P on O's site in monoclinic HfO2 (space group P21/c) (charge 0, spin 1/2, on the O site with 3 Hf at a mean 2.08 Å, about C1 symmetry, nucleus: O with 4 Hf at 2.16 to 2.24 Å, 2.76 Å from the atom with the most spin) was studied in HSE (remark: this charge is never the stable one), where its principal component of A(¹⁷O) with the smallest absolute value equals -30.3 MHz, its ¹⁷O principal hyperfine coupling constant (middle by magnitude) equals -30.3 MHz, its ¹⁷O principal hyperfine coupling constant (largest in magnitude) equals -61.4 MHz and its core correction A1c to the ¹⁷O Fermi-contact hyperfine coupling equals 8.22 MHz.
The Mg–H complex (Mg_Al–Hᵢ) in sapphire (aluminium oxide) (charge +2, spin 1, about C1 symmetry, nucleus: O with 4 Al at 1.87 to 2.02 Å, 2.48 Å from the atom with the most spin) was studied in HSE, where its principal component of A(¹⁷O) with the smallest absolute value equals 1.60 MHz, its ¹⁷O principal hyperfine coupling constant (middle by magnitude) equals 1.64 MHz, its ¹⁷O principal hyperfine coupling constant (largest in magnitude) equals -32.6 MHz and its core correction A1c to the ¹⁷O Fermi-contact hyperfine coupling equals 9.44 MHz.
The C–Ge complex (C_O–Ge_Si) in quartz (silicon dioxide) (space group P3₂21) (charge 0, spin 1, about C1 symmetry, nucleus: O with 2 Si at 1.61 Å, 3.22 Å from the atom with the most spin) was studied in HSE, where its principal component of A(¹⁷O) with the smallest absolute value equals -2.34 MHz, its ¹⁷O principal hyperfine coupling constant (middle by magnitude) equals -2.38 MHz, its ¹⁷O principal hyperfine coupling constant (largest in magnitude) equals -5.20 MHz and its core correction A1c to the ¹⁷O Fermi-contact hyperfine coupling equals 0.52 MHz.
Within HSE, the vacancy–vacancy complex (V_O–V_O) in zircon-type hafnium orthosilicate (charge -3, spin 1/2, about C1 symmetry, nucleus: O with 1 Si at 1.62 Å and 2 Hf at 2.17 to 2.36 Å, 3.7 Å from the atom with the most spin) is found to have a principal component of A(¹⁷O) with the smallest absolute value of -11.6 MHz, a ¹⁷O principal hyperfine coupling constant (middle by magnitude) of -11.8 MHz, a ¹⁷O principal hyperfine coupling constant (largest in magnitude) of -16.7 MHz and a core correction A1c to the ¹⁷O Fermi-contact hyperfine coupling of 0.87 MHz.
Interstitial H next to interstitial O in bixbyite In2O3 (space group Ia-3) (charge 0, spin 1/2, about C1 symmetry, nucleus: O with 4 In at 2.16 to 2.22 Å, 2.52 Å from the atom with the most spin) was studied in HSE (remark: this charge is never the stable one), where its principal component of A(¹⁷O) with the smallest absolute value equals -6.69 MHz, its ¹⁷O principal hyperfine coupling constant (middle by magnitude) equals -6.83 MHz, its ¹⁷O principal hyperfine coupling constant (largest in magnitude) equals -56.0 MHz and its core correction A1c to the ¹⁷O Fermi-contact hyperfine coupling equals 14.0 MHz.
The Sn–vacancy complex (Sn_In–V_Zn) in monoclinic IGZO (space group P2/m) (Ga and Zn ordered in rows, charge 0, spin 1/2, on the In site with 6 O at a mean 2.19 Å, about C1 symmetry, nucleus: O with 1 Ga at 1.89 Å and 1 Zn at 1.99 Å, with the most spin) was studied in HSE (remark: this charge is never the stable one), where its principal component of A(¹⁷O) with the smallest absolute value equals 81.0 MHz, its ¹⁷O principal hyperfine coupling constant (middle by magnitude) equals 82.2 MHz, its ¹⁷O principal hyperfine coupling constant (largest in magnitude) equals -303 MHz and its core correction A1c to the ¹⁷O Fermi-contact hyperfine coupling equals 110 MHz.
A Hf-site vacancy (V_Hf) in monoclinic HZO (space group Pc) (polar orthorhombic phase, Hf and Zr in alternate (001) planes, charge -1, spin 1/2, about C1 symmetry, nucleus: O with 1 O at 1.32 Å, 1 Hf at 2.26 Å and 1 Zr at 2.42 Å, 1.32 Å from the atom with the most spin) was studied in HSE (remark: the state is in doubt), where its principal component of A(¹⁷O) with the smallest absolute value equals 18.9 MHz, its ¹⁷O principal hyperfine coupling constant (middle by magnitude) equals 23.7 MHz, its ¹⁷O principal hyperfine coupling constant (largest in magnitude) equals -157 MHz and its core correction A1c to the ¹⁷O Fermi-contact hyperfine coupling equals 47.8 MHz.
Within HSE, N replacing O (N_O) in cubic magnesia (space group Fm3̄m) (charge +1, spin 1, about D3d symmetry, nucleus: O with 6 Mg at 2.08 to 2.11 Å, 2.98 Å from the atom with the most spin, mean of 6 alike) is found to have a principal component of A(¹⁷O) with the smallest absolute value of 1.38 MHz, a ¹⁷O principal hyperfine coupling constant (middle by magnitude) of 1.41 MHz, a ¹⁷O principal hyperfine coupling constant (largest in magnitude) of -2.53 MHz and a core correction A1c to the ¹⁷O Fermi-contact hyperfine coupling of 0.83 MHz.